First-principles data

FeCr2S4 (space group Fd-3m) by GGA-PBEsol => unit cell dimension a 9.696 Å, calculated density 4.198 g/cm³, average nearest-neighbor distance ⟨dNN⟩ 2.257 Å, smallest first-neighbour distance of iron 2.217 Å, largest Fe–ligand distance in the first coordination shell 2.217 Å [measured: a = 9.966 Å (daubreeite, spinel type, 298 K, X-ray diffraction), density 3.81 g/cm³ (daubréelite, measured density, natural mineral)]